Ag8 Ga1 [#139], (100) slab, 8.5 Å thick film by SevenNet-l3i5 (machine-learned potential) → surface energy σ 0.8 J/m2
In1 Pt1 Rh1 Sc1 [#119], (100) slab, 10.7 Å thick film by HSE12s (remark: doubtful: it includes the strain energy of another functional's geometry) → surface energy σ 1.6 J/m2
RbLiPbCl6 [P312], (11-20) surface, 13.2 Å film by LDA (remark: doubtful: it includes the strain energy of another functional's geometry) → surface energy σ 0.4 J/m2
orthorhombic CaTiO3 [#62], (001) slab, 8.0 Å thick film by MACE-MPA-0+D3(BJ) (machine-learned potential) → surface energy σ 1.4 J/m2
Al3 As1 B2 P4 [#8], (010) slab, 3.6 Å thick film by LDA (remark: doubtful: it includes the strain energy of another functional's geometry) → surface energy σ 0.8 J/m2
CeNbO4 [C2/c], (010) surface, 5.6 Å film by PBEsol+SOC → surface energy σ 1.2 J/m2
MnP-type PdGe [#62], (110) slab, 4.5 Å thick film by HSE06 (remark: doubtful: it includes the strain energy of another functional's geometry) → surface energy σ 1.2 J/m2
TaIr [Pmma], (100) surface, 20.6 Å film by r2SCAN → surface energy σ 2.4 J/m2
Na3 S4 Ta1 [#121], (100) slab, 15.4 Å thick film by SevenNet-0 (machine-learned potential) → surface energy σ 0.3 J/m2
Y2Rh2Zn [C2/c], (010) surface, 8.0 Å film by PBEsol → surface energy σ 1.6 J/m2
Ga5 Ir1 Zr3 [#189], (10-10) slab, 5.7 Å thick film by PET-OMat-S (machine-learned potential) → surface energy σ 1.4 J/m2
Hf2 N4 Sc3 [#12], (001) slab, 6.7 Å thick film by HISS (remark: doubtful: it includes the strain energy of another functional's geometry) → surface energy σ 2.2 J/m2